Simulation summary

compound	space group	functional	result
Ag3B5O9	P212121	r2SCAN	mean Bader basin volume (Ag) 18.7 Å³; mean Bader basin volume (B) 1.3 Å³; mean Bader basin volume (O) 12.5 Å³
TeSO4	Ima2	r2SCAN	mean electron mass 0.72 electron masses